First-principles data

- a-As₂₁Sb₁₆Te₁₃Se₅₀ (at.%): r²SCAN+rVV10 (remark: a learned potential made the glass; this method failed its lab check; its conductivities tend to be low) vibrational thermal conductivity at 600 K in the Allen–Feldman model 0.149 W/m-K
- a-Ga₆Ge₂₅Sb₁₄Se₅₅ (at.%): r²SCAN+rVV10 (remark: a learned potential made the glass) harmonic lattice specific heat C_V at 100 K 0.215 J/(g K), harmonic lattice specific heat C_V at 150 K 0.254 J/(g K), harmonic lattice specific heat C_V at 200 K 0.273 J/(g K), harmonic lattice specific heat C_V at 250 K 0.282 J/(g K), harmonic lattice specific heat C_V at 300 K 0.288 J/(g K), harmonic lattice specific heat C_V at 400 K 0.293 J/(g K)